Sc in place of Al paired with a vacancy of N at the 180° domain wall on (21-30) in wurtzite AlN (an IDB* with a kink every 2½ cells, whose step moves those kinks, charge +1, defect at (0.333, 0.667, 0) and (-0.333, 0.333, 0) of the non-polar parent's cell, one defect per 82 Å² of wall) was studied in LDA on r2SCAN+rVV10 geometries (remark: not checked against measurements; uncorrected for its images' field, which can attract the wall), where its highest overall energy barrier for domain-wall motion past the defect in the easier direction equals 1.337 eV and its overall activation energy for the domain wall to cross the defect, harder direction equals 1.357 eV.
Within r2SCAN+rVV10, polar orthorhombic Pca2₁ HfO₂ with Al on an Hf site paired with a vacant O site at the 180° domain wall on (010) (wall without tetragonal-mode reversal or polar-layer shift, moving with O kept inside its metal tetrahedron, one q = +1 complex per 53 Å² of wall, located at (0, 0, 0) and (0.25, -0.25, 0.25) in the non-polar parent cell, 3-fold O site) (remark: not checked against measurements; the defect partly reverses its neighbours; the wall slides freely from some places; only estimated from the clean wall's barrier; uncorrected for its images' field, which can attract the wall) is found to have a highest overall energy barrier for domain-wall motion past the defect in the easier direction of 0.664 eV and an overall activation energy for the domain wall to cross the defect, harder direction of 1.359 eV.
Within LDA on r2SCAN+rVV10 geometries, La in place of Hf at the head-to-tail 90° domain wall on (011) in polar orthorhombic (Pca21) HfO2 (a twin that exchanges b and c, by the operation (a,c,b), charge -1, defect at (0.5, 0.5, 0) of the non-polar parent's cell, one defect per 74 Å² of wall, wall moving with oxygen staying in its cation tetrahedron) (remark: not checked against measurements; the periodic cell distorts the wall's potential step; the wall slides freely from some places; uncorrected for its images' field, which can attract the wall) is found to have a highest overall energy barrier for domain-wall motion past the defect in the easier direction of 0.508 eV and an overall activation energy for the domain wall to cross the defect, harder direction of 0.580 eV.
Y in place of Hf paired with a vacancy of O at the 180° domain wall on (100) in polar orthorhombic (Pca21) HfO2 (with the tetragonal pattern kept and the polar layers in register, charge +1, defect at (0.5, 0, 0.5) and (0.25, -0.25, 0.25) of the non-polar parent's cell, 3-fold O site, one defect per 51 Å² of wall, wall moving with oxygen staying in its cation tetrahedron) was studied in LDA on r2SCAN+rVV10 geometries (remark: not checked against measurements; the wall slides freely from some places; the fixed cell favours places midway through a step; depends on the cell's width; uncorrected for its images' field, which can attract the wall), where its highest overall energy barrier for domain-wall motion past the defect in the easier direction equals 0.879 eV and its overall activation energy for the domain wall to cross the defect, harder direction equals 1.121 eV.